{"formula": "reaction CH3C(CH2)C(CH3)CH3* → dmbd* + H* on Ru(10-11)", "case": "dmbd: 2,3-dimethylbutadiene", "xc": "harmonic transition-state theory on RPBE//rev-vdW-DF2", "200 °C forward rate constant, log10(k/s⁻¹)": 9.6, "300 °C forward rate constant, log10(k/s⁻¹)": 10.0, "400 °C forward rate constant, log10(k/s⁻¹)": 10.3, "common logarithm of the rate constant of the back reaction in s⁻¹ per site, at 300 °C and unit coverages": 5.0}
{"formula": "MoCl₅* dissociation to MoCl₄* + Cl* on B/Mo(110) with 23.2 B atoms/nm²", "case": "periodic surface cell of 1.12 square nanometres", "xc": "harmonic transition-state theory on r²SCAN+rVV10//rev-vdW-DF2", "remark": "the same calculation in rev-vdW-DF2 missed its lab check on clean surfaces' barriers; the saddle is mainly another motion than the bond's breaking; further bonds break past the saddle", "200 °C forward rate constant, log10(k/s⁻¹)": 9.2, "300 °C forward rate constant, log10(k/s⁻¹)": 9.7, "400 °C forward rate constant, log10(k/s⁻¹)": 10.1, "log10 of the reaction probability per incident gas molecule at 300 °C": 0.0}